DFT results

DFT-r2SCAN gives a Ga atom (bonded to 5 O; 3.23 Å from the defect) at interstitial H (charge -1; as a hydroxyl; nearest metals Ga at 2.4 Å, Ga at 2.4 Å, Zn at 2.6 Å, Ga at 3.2 Å and Ga at 3.3 Å) in a-InGaZnO4 obtained at a quenching rate of 3 K ps⁻¹ (remark: not checked against measurements; a learned potential made the glass; it may ionize in a larger cell; metals trap two of the electrons, and in HSE06 such forms are almost never as stable as charge +1; without the cell's charged background, about 0.2 eV higher per unit of positive charge; with the core hole its sign may differ) an initial-state Ga 1s binding-energy shift (relative to its element's mean in the defect-free film) of -0.14 eV and an initial-state Ga 1s binding-energy shift (relative to the same atom without the defect) of 0.12 eV.

DFT-r2SCAN predicts that a Ga atom (bonded to 5 O; 3.51 Å from the defect) at an O vacancy holding two H (charge +2; as one H on metal and a hydroxyl; the missing O was bonded to 2 Ga and 1 Zn; nearest metals Ga at 1.7 Å, Zn at 2.0 Å, Ga at 2.5 Å, Zn at 2.9 Å and Ga at 3.1 Å) in amorphous Ga-Zn oxide (Ga:Zn = 2:1) (remark: not checked against measurements; a learned potential made the glass; includes a lasting rearrangement of the glass; without the cell's charged background, about 0.2 eV higher per unit of positive charge; with the core hole its sign may differ) has an initial-state Ga 1s binding-energy shift (relative to its element's mean in the defect-free film) of 0.03 eV and an initial-state Ga 1s binding-energy shift (relative to the same atom without the defect) of 0.05 eV.

DFT-r2SCAN predicts that a Ga atom (bonded to 4 O; 3.46 Å from the defect) at an O vacancy holding one H (charge +1; as H on metal; the missing O was bonded to 3 Ga; nearest metals Ga at 1.8 Å, Ga at 2.1 Å, Ga at 2.9 Å, Ga at 3.1 Å and Ga at 3.7 Å) in amorphous Ga-Zn oxide (Ga:Zn = 5:1) (remark: not checked against measurements; a learned potential made the glass; includes a lasting rearrangement of the glass; without the cell's charged background, about 0.2 eV higher per unit of positive charge; with the core hole its sign may differ) has an initial-state Ga 1s binding-energy shift (relative to its element's mean in the defect-free film) of -0.33 eV and an initial-state Ga 1s binding-energy shift (relative to the same atom without the defect) of -0.32 eV.

DFT-r2SCAN gives a Ga atom (bonded to 4 O; to 5 O without the defect; 2.72 Å from the defect) at interstitial H (charge +1; as a hydroxyl; nearest metals Ga at 2.3 Å, Ga at 2.5 Å, Ga at 2.6 Å, Ga at 2.7 Å and Ga at 2.9 Å) in indium gallium oxide (amorphous, 1 In per 5 Ga) (remark: not checked against measurements; a learned potential made the glass; without the cell's charged background, about 0.2 eV higher per unit of positive charge; with the core hole its sign may differ) an initial-state Ga 1s binding-energy shift (relative to its element's mean in the defect-free film) of 0.28 eV and an initial-state Ga 1s binding-energy shift (relative to the same atom without the defect) of 0.29 eV.